I adatom on N(CH3)2-precovered (4.0 per nm²), Si-terminated tetragonal MoSi2(112), 1.24 nm² cell by rev-vdW-DF2 -> net Bader charge on the adsorbate -0.45 e, work function change on adsorption 0.31 eV, highest harmonic wavenumber of the adsorbate 108 cm-1
fluorine-terminated m-HfO2(001) with a bridging F density of 7.6 nm⁻², Cl atom (bonded to Ti, and to Hf of the surface; one of 2 alike) of intact adsorbed TiCl4, coverage 0.95 per nm² by r²SCAN ΔSCF on r²SCAN+rVV10 geometries (remark: not checked against measurements; one of several forms of this termination; the surface is metastable, as it has a lower form) -> core-level Cl 2p3/2 binding-energy shift (relative to Cl bonded to Ti in gaseous TiCl4) -1.44 eV, initial-state part of the Cl 2p3/2 shift (relative to Cl bonded to Ti in gaseous TiCl4) -0.33 eV, final-state (screening) part of the Cl 2p3/2 shift (relative to Cl bonded to Ti in gaseous TiCl4) -1.11 eV
α-cristobalite SiO2(101) with 4.9 single silanols per nm², reaction O-SiH3* + HCOOH → O-SiH2(O2CH)* + H2 (co-reactant's ligand exchange; following O-H* + SiH3(NiPr2) → O-SiH3* + HNiPr2; the grafted Si is bonded to one O of the surface), 1.63 nm² cell by RPBE//r²SCAN+rVV10 (remark: r2SCAN+rVV10 missed its lab check on barriers) -> activation barrier (from the adsorbed state) 1.46 eV, transition-state energy (relative to the separated reactants) 1.13 eV, reverse barrier (from the adsorbed products) 1.61 eV
purple gold (Fm-3m, no. 225), vacancy-assisted Ta migration, on Al's site, paired with a vacancy of Al by optB86b-vdW on r²SCAN geometries (remark: not checked against measurements; activation energies built on it missed their lab check) -> migration barrier (in all three dimensions) 1.43 eV, top of the highest hop in which the guest moves (above the lowest guest-vacancy pair) 1.43 eV
surface reaction H2O_ads → OH_ads + H_ads on Mo(110) with 8.9 × 10¹⁴ cm⁻² of preadsorbed Cl, 1.12 nm² cell by r²SCAN+rVV10//rev-vdW-DF2 (remark: the same calculation in rev-vdW-DF2 missed its lab check on clean surfaces' barriers; the barrier may be too high, as the path starts above the reactants' lowest state; the layer rearranges into a higher form than its reference, and a lower one may exist; it binds differently on the clean surface) -> energy of the transition state less that on the clean surface, both relative to the gas 1.14 eV
perovskite KNbO3, (111) film at +2% biaxial strain, space group Cm, pseudocubic axes a ≤ b ≤ c by PBEsol (remark: the same calculation in r2SCAN+rVV10 missed its lab check; the cell is polar, so this may be a frozen ferroelectric's response; r2SCAN+rVV10 missed a lab check of how strain shifts anatase's soft mode) -> soft-mode frequency along a 247 cm-1, soft-mode frequency along b 236 cm-1, soft-mode frequency along c 236 cm-1, soft-mode share of the ionic permittivity along a 0.74, soft-mode share of the ionic permittivity along b 0.49, soft-mode share of the ionic permittivity along c 0.49
F-covered monoclinic HfO2(-111), 18.3 F atoms/nm², reaction Hf(N2H4)* + 4 F* → Hf vacancy + HfF4(N2H4)(g) at a top Hf atom (originally bonded to 6 F; already out on the surface, 6.3 Å from its lattice site), in a rebuilt form of the surface, 1.31 nm² cell by RPBE//r²SCAN+rVV10 (remark: not checked against measurements; the surface has many rebuilt forms, and lower ones may exist; the surface is metastable, as it has a lower form) -> desorption energy of the etch product 0.08 eV
β-Si3N4(0001) with NH2 and NH coverages of 6.0 and 6.0 nm⁻², etch step (*N)2(*NH)Sn(NH2) + HF(g) + H2O(g) → (*N)2(*NH)SnF + H2O(g) + NH3(g) (HF replacing NH2, with H2O as the proton's relay; Sn in place of the reacting Si atom), 1.50 nm² cell by rev-vdW-DF2//r²SCAN+rVV10 (remark: r2SCAN+rVV10 missed its lab check on barriers; a proton is already shared or passed in the adsorbed state) -> activation barrier (from the adsorbed state) 0.40 eV
a single Pt adatom at an A step (with a square microfacet) of Ru(0001) by RPBE (remark: the same calculation in r2SCAN+rVV10 missed its lab check on barriers) -> hopping barrier on the upper terrace 0.274 eV, hopping barrier along the step's foot 0.690 eV, barrier for descending the step by a hop, from its upper edge 0.544 eV, Ehrlich-Schwoebel barrier by a hop (descent saddle less terrace saddle) 0.126 eV, barrier for descending the step by exchange, from its upper edge 0.764 eV, Ehrlich-Schwoebel barrier by exchange (descent saddle less terrace saddle) 0.346 eV
Sc-substituted polar orthorhombic HfO2 with Sc on 12.5% of cation sites and 3.12% of the O sites vacant to compensate it, clamped to the polar phase's (111) plane at +2% biaxial strain, in its own lowest orientation, one quasi-random Hf28Sc4O62 cell by LDA (remark: not checked against measurements) -> energy relative to the polar Pca21 film 0.0 meV per formula unit
gas-phase dissociation Pt(NH2)(acac) → Pt(acac) + NH2, acac: acetylacetonato by B2GP-PLYP-D3(BJ)//ωB97X-D3(BJ) (remark: not checked against measurements) -> bond dissociation energy at 0 K 3.67 eV
wurtzite zinc(II) oxide, Cu–vacancy complex (Cu_Zn–V_Zn), net spin 3 μB at charge 0 and 2 μB at charge -1 by r2SCAN (remark: such values missed their lab check) -> relaxation energy (charge 0, from the geometry of charge -1) 0.24 eV, Huang Rhys factor (charge 0, from the geometry of charge -1) 4.7, effective phonon energy (charge 0, along the 0/-1 configuration coordinate) 21 meV, relaxation energy (charge -1, from the geometry of charge 0) 0.26 eV, Huang Rhys factor (charge -1, from the geometry of charge 0) 5.1, effective phonon energy (charge -1, along the 0/-1 configuration coordinate) 23 meV
α-aluminium oxide (R-3c, no. 167), Ga–Ge complex (Ga_Al–Ge_Al), charge 0, spin 1/2, about C3 symmetry, nucleus: O with 3 Al at 1.83 to 1.96 Å and 1 Ge at 1.97 Å, 1.97 Å from the atom with the most spin, mean of 3 alike by DD-PBE0 on HSE06 geometries (remark: this charge is never the stable one) -> isotropic ¹⁷O hyperfine coupling a -138 MHz, axial ¹⁷O hyperfine coupling b (A∥ = a + 2b) -20.4 MHz, quadrupole coupling eQVzz/h of ¹⁷O 2.57 MHz, net spin on the atom (in its Voronoi cell) 0.120 electrons
m-HfO2(001)/a-SiO2 heterostructure, O atom (bonded to 3 Hf at 2.02 to 2.07 Å; 2.3 Å from the defect's centre; 6.0 Å into the monoclinic HfO2 from the interface) at interstitial H (charge -1; 4.5 Å into the monoclinic HfO2 from the interface) in a stack by PBEsol ΔSCF on HSE06 geometries (remark: atoms' shifts narrowly missed their lab check; one small model of the interface) -> core-level O 1s binding-energy shift (relative to the mean line inside the monoclinic HfO2 without the defect) -0.38 eV, initial-state part of the O 1s shift (relative to the mean line inside the monoclinic HfO2 without the defect) -0.41 eV, final-state (screening) part of the O 1s shift (relative to the mean line inside the monoclinic HfO2 without the defect) 0.03 eV
amorphous In-Ga-Zn oxide (In:Ga:Zn = 1:3:6), Ga atom (bonded to 4 O; 4.00 Å from the defect) at an O vacancy with one H 2.5 Å away (charge -1; as H on metal; the missing O was bonded to 1 Ga and 2 Zn; the metals nearest to the vacant site are Zn at 1.3 Å, Ga at 1.7 Å, Ga at 2.8 Å, Zn at 2.9 Å and Zn at 3.4 Å) by r2SCAN (remark: not checked against measurements; a learned potential made the glass; metals trap two of the electrons, and in HSE06 such forms are almost never as stable as charge +1; without the cell's charged background, about 0.2 eV higher per unit of positive charge; with the core hole its sign may differ) -> initial-state Ga 1s binding-energy shift (relative to its element's mean in the defect-free film) -0.46 eV, initial-state Ga 1s binding-energy shift (relative to the same atom without the defect) -0.56 eV
amorphous InGaO_x (In/Ga = 2/1), In atom (neighbours O at 2.04, 2.05, 2.10, 2.16 and 2.35 Å; nearest metal In at 3.07 Å; 2.32 Å from the defect) at interstitial H (charge +1; as a hydroxyl; nearest metals In at 2.3 Å, Ga at 2.4 Å, Ga at 2.7 Å, In at 3.0 Å and In at 3.2 Å) by HSE06 ΔSCF on r²SCAN geometries (remark: not checked against measurements; a learned potential made the glass; without the cell's charged background, about 0.2 eV higher per unit of positive charge) -> core-level In 3d binding-energy shift (relative to its element's mean in the defect-free film) 0.00 eV